- PtSe (#131): DFT (r2SCAN) highest infrared-active longitudinal optical mode frequency 272 cm^-1
- Ba3Ti3O6(BO3)2 (#189), positive charge carriers (holes): r²SCAN + spin-orbit coupling (remark: The holes are so heavy that they may hop rather than move in bands, which the calculation assumes) maximum power factor per unit relaxation time (PF/τ) at 300 K 15 ×10¹⁰ W/(m K² s), maximum power factor per unit relaxation time (PF/τ) at 600 K 25 ×10¹⁰ W/(m K² s), maximum power factor per unit relaxation time (PF/τ) at 900 K 31 ×10¹⁰ W/(m K² s)
- lithium zinc iodide (Li2ZnI4) (#62): r²SCAN+rVV10 one-dimensional r.m.s. amplitude of vibration of lithium atoms at 298 K 0.217 Å, one-dimensional r.m.s. amplitude of vibration of zinc atoms at 298 K 0.151 Å, one-dimensional r.m.s. amplitude of vibration of iodine atoms at 298 K 0.147 Å
- CaAu5 (#216): DFT (r2SCAN) one-dimensional r.m.s. amplitude of vibration of calcium atoms at 0 K 0.056 Å, one-dimensional r.m.s. amplitude of vibration of gold atoms at 0 K 0.041 Å
- MgCdZn2Te4 (#121), positive charge carriers (holes): HSE06 + spin-orbit coupling S (600 K, doping 1e+18 cm⁻³) 575 μV K⁻¹, S (600 K, doping 1e+19 cm⁻³) 379 μV K⁻¹, S (600 K, doping 1e+20 cm⁻³) 194 μV K⁻¹, S (600 K, doping 1e+21 cm⁻³) 67 μV K⁻¹
- ordered Sn0.75Ge0.25Te (#160), at 300 K: r²SCAN+rVV10 median mean free path of heat carriers 5.9 nm, median speed of heat-carrying phonons 1.5 km s⁻¹, median phonon scattering time for heat-carrying modes 3.9 ps
- ScPt2Si (#63), positive charge carriers (holes): r²SCAN + spin-orbit coupling (remark: The undoped crystal's own electrons and holes change the coefficient by 10 μV/K or more up to 10²¹ per cm³ at 300 K, up to 10²¹ at 600 K and up to 10²¹ at 900 K, and the second set's often at heavier doping and lower temperature too. Those values hang on the overlap, and on giving electrons and holes the same relaxation time) S (900 K, doping 1e+18 cm⁻³) 7 μV K⁻¹, S (900 K, doping 1e+19 cm⁻³) 7 μV K⁻¹, S (900 K, doping 1e+20 cm⁻³) 7 μV K⁻¹, S (900 K, doping 1e+21 cm⁻³) 7 μV K⁻¹
- Cs3V2Cl9 (#194), at 300 K: r²SCAN+U+rVV10 lattice thermal conductivity along the a axis within a single 100 nm grain 0.52 W/(m K), κ_L ∥ b (within one 100 nm grain) 0.52 W/(m K), lattice contribution to the thermal conductivity along c within one grain of size 100 nm 0.47 W/(m K)